Simulation summary

formula, space group, functional, result
SrAuZn2Ga, I4mm, GGA-PBEsol, "near-Fermi-level density of states (DOS, window half-width ≈ 0.2 eV) 0.492 states/eV per atom; arithmetic mean of the Voigt and Reuss shear moduli 20.94 GPa; VRH Young's modulus 57.06 GPa; single-crystal elastic constant C11 105.6 GPa; single-crystal elastic constant C12 32.96 GPa; single-crystal elastic constant C13 64.69 GPa"
CaNiSi2, "P6_3/mmc, hexagonal", MACE-MPA-0 (machine-learned potential), lowest q = 0 optical phonon frequency ν_opt (minus sign if imaginary) 77.59 cm⁻¹